{"compound": "MnSb", "space_group": "P63/mmc, #194", "system": "(11-20) face, 6.0 Å film", "method": "PBE", "mean density of states in a window of roughly ±0.4 eV centred on EF [states/eV per atom]": 0.576, "spin polarization near the Fermi level [%]": 4.42, "largest atomic spin magnetic moment [Bohr magnetons]": 3.994}
{"compound": "Fe3Ir4In", "space_group": "Pmmm, #47", "method": "PBE", "mean density of states in a window of roughly ±0.4 eV centred on EF [states/eV per atom]": 0.950, "spin polarization near the Fermi level [%]": -30.42, "largest atomic spin magnetic moment [Bohr magnetons]": 3.070}
{"compound": "TiTaSi4", "space_group": "F222, #22", "system": "Ti-site Mo (Mo_Ti), 1 in 6", "method": "r2SCAN", "mean density of states in a window of roughly ±0.4 eV centred on EF [states/eV per atom]": 0.295}
{"compound": "Li2Mg3As2Se", "space_group": "P4/mmm, #123", "system": "Se-site I (I_Se), 1 in 4", "method": "PBE+D3(BJ)", "mean density of states in a window of roughly ±0.4 eV centred on EF [states/eV per atom]": 0.164}